First-principles data

Formula  Method  Remark  Reaction energy with each species adsorbed separately [eV]
the reaction CH2CHCH(CH2)O* → CH2CHCHCH2* + O* on Rh(100)  RPBE//rev-vdW-DF2  not checked against measurements  -0.77